Simulation summary

formula	symmetry	functional	result
CrLiFr₂Cl₆	P3̄m1, #164	r2SCAN+U+rVV10 shifted to the HSE06 gap	n_o(589 nm) 1.81; refractive index at 589 nm for light polarized along c 1.82
Cs₂WO₈	P2₁/c, #14	r2SCAN shifted to the HSE06 gap	refractive index at 589 nm at 32° to the c axis 1.73; refractive index along the b axis at 589 nm 1.75; RI at 589 nm (vibration direction 58° from a) 1.77